r2SCAN ΔSCF on r2SCAN+rVV10 geometries predicts that a surface Zr atom (bonded to 7 O; 1.6 Å below the adsorbate-free surface's top heavy atom) beside reacted H2O2 (split into HO2 (on Zr) and H (on O)) on hydroxyl-covered monoclinic ZrO2(-111) with a bridging OH density of 4.5 × 10¹⁴ cm⁻² (surface concentration Γ = 0.75 nm⁻²) (remark: its lab check passed, but had no case like this; other products may be lower; less sure for a transition metal in a compound) has a Zr 3d5/2 binding energy shift relative to the substrate peak of -0.19 eV, an initial-state contribution to the Zr 3d5/2 core-level shift relative to the substrate peak of -0.32 eV and a core-hole screening contribution to the Zr 3d5/2 BE shift relative to the substrate signal of 0.13 eV.